| formula | space group | system | functional | ΔE_sub [eV] |
|---|---|---|---|---|
| trigonal Al9Cu2Ni2Pt2 | P-3m1 | zinc-on-aluminum substitution (next to 6 Ni), substitution level 1/27 | SevenNet-0 (machine-learned potential) | 0.76 |